Simulation summary

Calculations on glide by [001] on the (110) slip plane of CuPd (space group #221) with r2SCAN (remark: not checked against measurements) yield an unstable stacking energy, atoms relaxed only perpendicular to the fault plane of 953 mJ/m², a fractional slip displacement at the energy maximum, relaxed only along the plane normal of 0.5 and a τ$_{max}$ (relaxed only along the normal) of 10.74 GPa.

Calculations on glide by [10$\bar{1}$] on the (101) slip plane of GeO$_{2}$ (space group #136) (between atomic planes 0.74 Å apart) with LDA on r2SCAN geometries (remark: not checked against measurements) yield an unstable stacking energy, atoms relaxed only perpendicular to the fault plane of 4201 mJ/m².